Calculated properties

When a (11-20) film of NiSn (about 14 Å thick) is calculated with GGA-PBEsol, the vacuum work function is 4.58 eV. We ran r²SCAN on the (100) surface of VFePt2 (Pmmn) (8.6 Å film) (remark: doubtful) and found that its vacuum work function is 4.88 eV. We ran r²SCAN+SOC on the (100) face of SrAg2SbAs (P4/nmm) (4.6 Å film) and found that its vacuum work function is 4.28 eV. We ran HSE on the (010) face of Ni2Si (Pmmn) (7.5 Å film) and found that its vacuum work function is 4.96 eV. Measurements on Ni2Si (Pnma) find a work function of 4.9 eV. When the (100) face of YNi2Sb2 (P4/nmm) (8.7 Å film) is calculated with r²SCAN, the vacuum work function is 4.22 eV. When the (010) face of BaPd5Ga2 (Immm) (10.6 Å film) is calculated with r²SCAN, the vacuum work function is 3.77 eV. When the (010) surface of Pt4CuSn (C2/m) (9.4 Å film) is calculated with LDA, the vacuum work function is 5.52 eV. We ran r²SCAN on a (110)-cut slab of MgZrPd2 (about 9 Å thick, with Sn for the outermost Mg) and found that its vacuum work function is 4.22 eV.